Simulation summary

DFT-r2SCAN gives ordered PbHf0.5Ti0.5O3 (Imm2) (remark: doubtful) a shortest interatomic distance involving Pb of 2.431 Å.